Calculated properties

Calculations on interstitial platinum in a-O0.6667Hf0.1667Si0.1667 (arithmetic mean over sites) with HSE06 (remark: this method missed its lab check; a learned potential made the glass) yield a vertical level above valence band (charge +1 to 0) of 4.42 eV, a vertical level below conduction band (charge +1 to 0) of 1.52 eV, a vertical level above valence band (charge 0 to +1) of 1.00 eV, a vertical level below conduction band (charge 0 to +1) of 4.94 eV, a vertical level above valence band (charge -1 to 0) of 1.99 eV and a vertical level below conduction band (charge -1 to 0) of 3.94 eV.

Calculations on amorphous Sn79W13Ga8 oxide with r²SCAN+rVV10 (remark: a learned potential made the glass) yield a density of 6.400 g/cm³, a Young's modulus of 105.478 GPa, a mean coordination of the cations of 5.644, a mean bond length of 2.028 Å and a formation energy of -1.816 eV/atom.